Simulation summary

- polar orthorhombic (Pca21) HfO2 with La on 6.25% of the cation sites and Ta on 6.25% of the cation sites, clamped to the polar phase's (001) plane at 0% biaxial strain, in its own lowest orientation, one quasi-random Hf28La2Ta2O64 cell: r2SCAN+rVV10 (remark: not checked against measurements) minimum pseudocubic lattice parameter 5.058 angstrom, intermediate pseudo-cubic cell parameter 5.080 angstrom, pseudocubic long-axis length 5.255 angstrom
- Ce-doped antipolar orthorhombic Pbca ZrO2 with 12.5% of the cation sites occupied by Ce, polar-phase (111) in-plane lattice, ε∥ = 0%, this phase in its lowest-energy epitaxial orientation, single quasirandom Zr28Ce4O64 supercell: DFT (r2SCAN) (remark: not checked against measurements) minimum pseudocubic lattice parameter 5.115 angstrom, intermediate pseudo-cubic cell parameter 5.156 angstrom, pseudocubic long-axis length 5.309 angstrom
- Sr-substituted Pbca Hf0.5Zr0.5O2 (antipolar orthorhombic), Sr/(all cations) = 3.12%, compensating O vacancy site fraction = 1.56%, polar-phase (001) in-plane lattice, ε∥ = -3%, this phase in its lowest-energy epitaxial orientation, single quasirandom Zr16Hf15SrO63 supercell: r2SCAN+rVV10 (remark: not checked against measurements) minimum pseudocubic lattice parameter 4.895 angstrom, intermediate pseudo-cubic cell parameter 5.104 angstrom, pseudocubic long-axis length 5.302 angstrom
- Er-substituted Pbca ZrO2 (antipolar orthorhombic), Er/(all cations) = 6.25%, compensating O vacancy site fraction = 1.56%, polar-phase (111) in-plane lattice, ε∥ = +2%, this phase in its lowest-energy epitaxial orientation, single quasirandom Zr30Er2O63 supercell: DFT (LDA) (remark: not checked against measurements) minimum pseudocubic lattice parameter 5.051 angstrom, intermediate pseudo-cubic cell parameter 5.096 angstrom, pseudocubic long-axis length 5.251 angstrom
- Zn-substituted Pbca ZrO2 (antipolar orthorhombic), Zn/(all cations) = 3.12%, compensating O vacancy site fraction = 1.56%, polar-phase (001) in-plane lattice, ε∥ = 0%, this phase in its lowest-energy epitaxial orientation, single quasirandom Zr31ZnO63 supercell: r2SCAN+rVV10 (remark: not checked against measurements) minimum pseudocubic lattice parameter 5.037 angstrom, intermediate pseudo-cubic cell parameter 5.058 angstrom, pseudocubic long-axis length 5.264 angstrom
- t-phase ZrO2 (P42/nmc) with 6.25% Tm (cation-site basis) and 1.56% compensating O vacancies (O-site basis), fully relaxed, single Zr30Tm2O63 SQS: DFT (r2SCAN) (remark: not checked against measurements) minimum pseudocubic lattice parameter 5.106 angstrom, intermediate pseudo-cubic cell parameter 5.110 angstrom, pseudocubic long-axis length 5.204 angstrom
- antipolar Pbca phase of ZrO2 with 3.12% of anion sites occupied by C and 3.12% of O sites left vacant for charge compensation, Zr32C2O60 cell at its equilibrium lattice parameters: DFT (LDA) (remark: not checked against measurements) minimum pseudocubic lattice parameter 5.020 angstrom, intermediate pseudo-cubic cell parameter 5.058 angstrom, pseudocubic long-axis length 5.184 angstrom
- polar orthorhombic (Pca21) Hf0.5Zr0.5O2, polar-phase (011) in-plane lattice, ε∥ = +1%, this phase in its lowest-energy epitaxial orientation, single quasirandom Hf16Zr16O64 supercell: DFT (PBEsol) (remark: not checked against measurements) minimum pseudocubic lattice parameter 5.035 angstrom, intermediate pseudo-cubic cell parameter 5.064 angstrom, pseudocubic long-axis length 5.295 angstrom
- polar o-ZrO2 with 6.25% of the cations replaced by Sn, polar-phase (001) in-plane lattice, ε∥ = 0%, this phase in its lowest-energy epitaxial orientation, single quasirandom Zr30Sn2O64 supercell: r2SCAN+rVV10 (remark: not checked against measurements) minimum pseudocubic lattice parameter 5.057 angstrom, intermediate pseudo-cubic cell parameter 5.084 angstrom, pseudocubic long-axis length 5.275 angstrom
- t-phase Hf0.75Zr0.25O2 (P42/nmc) with 12.5% Ga (cation-site basis) and 3.12% compensating O vacancies (O-site basis), fully relaxed, single Hf21Zr7Ga4O62 SQS: hybrid DFT (HSE06) (remark: not checked against measurements; the tetragonal cell is distorted, and is tetragonal only on average) minimum pseudocubic lattice parameter 5.045 angstrom, intermediate pseudo-cubic cell parameter 5.089 angstrom, pseudocubic long-axis length 5.136 angstrom
- antipolar orthorhombic (Pbca) Hf0.5Zr0.5O2 with La on 6.25% of the cation sites and Cl on 3.12% of the anion sites, stress-free, one quasi-random Hf15Zr15La2O62Cl2 cell: r2SCAN+rVV10 (remark: not checked against measurements) minimum pseudocubic lattice parameter 5.077 angstrom, intermediate pseudo-cubic cell parameter 5.133 angstrom, pseudocubic long-axis length 5.306 angstrom
- m-phase (P21/c) ZrO2 containing 6.25 at.% Al on a cation basis and compensating V_O on 1.56% of the O sites, with Al successively filling adjacent cation planes parallel to (001) of the polar phase, Zr30Al2O63 cell at its equilibrium lattice parameters: DFT (r2SCAN) (remark: not checked against measurements) minimum pseudocubic lattice parameter 5.146 angstrom, intermediate pseudo-cubic cell parameter 5.186 angstrom, pseudocubic long-axis length 5.341 angstrom
- tetragonal (P42/nmc) Hf0.5Zr0.5O2 co-doped with 12.5 at.% Sc and 6.25 at.% W (cation basis), fully relaxed, single Hf13Zr13Sc4W2O64 SQS: r2SCAN+rVV10 (remark: not checked against measurements; the tetragonal cell is distorted, and is tetragonal only on average) minimum pseudocubic lattice parameter 5.054 angstrom, intermediate pseudo-cubic cell parameter 5.073 angstrom, pseudocubic long-axis length 5.233 angstrom
- polar orthorhombic (Pca21) HfO2 with Sc on 12.5% of the cation sites and compensating vacancies on 3.12% of the O sites, clamped to the polar phase's (001) plane at +2% biaxial strain, in its own lowest orientation, one quasi-random Hf28Sc4O62 cell: DFT (LDA) (remark: not checked against measurements) minimum pseudocubic lattice parameter 4.920 angstrom, intermediate pseudo-cubic cell parameter 5.086 angstrom, pseudocubic long-axis length 5.257 angstrom
- tetragonal (P42/nmc) HfO2 co-doped with 3.12 at.% Ba and 6.25 at.% Ta (cation basis), fully relaxed, single Hf29Ta2BaO64 SQS: DFT (r2SCAN) (remark: not checked against measurements; the tetragonal cell is distorted, and is tetragonal only on average) minimum pseudocubic lattice parameter 5.103 angstrom, intermediate pseudo-cubic cell parameter 5.106 angstrom, pseudocubic long-axis length 5.182 angstrom
- Hf0.75Zr0.25O2 with the monoclinic P21/c structure, Y acceptors on 12.5% of the cation sublattice, O-site vacancies (3.12%) providing charge compensation, fully relaxed, single Hf21Zr7Y4O62 SQS: DFT (PBEsol) minimum pseudocubic lattice parameter 5.153 angstrom, intermediate pseudo-cubic cell parameter 5.200 angstrom, pseudocubic long-axis length 5.306 angstrom